First-principles data

InGaN2 (space group P3m1, no. 156), neutral gallium monovacancy (VGa), gallium-rich environment
functional: r²SCAN
formation energy E_f: 5.56 eV

BiAsO3 (space group P2_1/c, no. 14), neutral bismuth monovacancy (VBi), bismuth-rich environment
functional: r2SCAN+rVV10
formation energy E_f: 4.40 eV

Ca2HfTiO6 (space group P21/c), neutral O vacancy, O-rich
functional: r2SCAN+U
formation energy E_f: 6.83 eV

Ni15MnO16 (space group Immm, no. 71), neutral nickel monovacancy (VNi), nickel-rich environment
functional: r2SCAN+U
formation energy E_f: 1.46 eV

Hf3AlC2 (space group P-3m1, no. 164), neutral aluminum monovacancy (VAl), aluminum-rich environment
functional: r²SCAN
formation energy E_f: 1.06 eV

Cs2Pd3Se4 (space group Fmmm, no. 69), neutral selenium monovacancy (VSe), selenium-rich environment
functional: r²SCAN
formation energy E_f: 2.38 eV

TlBa2NbO6 (space group R-3, no. 148), neutral oxygen monovacancy (VO), oxygen-rich environment
functional: HSE06
formation energy E_f: 2.30 eV

cobalt blue (CoAl2O4), neutral oxygen monovacancy (VO), oxygen-rich environment
functional: r2SCANh
formation energy E_f: 6.59 eV